{"formula": "clean Cu(111)", "case": "Si atom (bonded to 2 N and 2 C) of intact adsorbed SiMe2(NMe2)2, coverage 1.14 per nm²", "xc": "r2SCAN ΔSCF on r2SCAN+rVV10 geometries", "remark": "not checked against measurements", "initial-state part of the Si 2p3/2 shift (relative to Si bonded to 2 N and 2 C in gaseous SiMe2(NMe2)2, after adding the adsorbate-free surface's work function) [eV]": 2.44}